Simulation summary

Al3Pd surface alloy on Al(111), confined to the top layer; r²SCAN+rVV10 (remark: the added element's arrangement is assumed); work function 4.14 eV
Ir (Fm-3m), (111) cleavage through a layer of substitutional Pt on Ir sites, 3.91 Pt per nm² or 1 per 4 primitive cells of the plane, neutral cell, cut between atomic planes 2.22 Å apart, with Pt on the relaxed surface after cleaving; DFT-r2SCAN; work function (of the face with Pt) 5.55 eV
Ru (P6_3/mmc), (0001) cleavage through a layer of substitutional Co on Ru sites, 3.95 Co per nm² or 1 per 4 primitive cells of the plane, neutral cell, cut between atomic planes 2.13 Å apart, with Co on the relaxed surface after cleaving; DFT-r2SCAN; work function (of the face with Co) 4.85 eV